DFT results

Crystal, Symmetry, Functional, Result
monoclinic CN2NbTa2, Pm, AM05, V/N 11.5 Å³ per atom
Sr3PtO4, I4/mmm, PBEsol, K0 104 GPa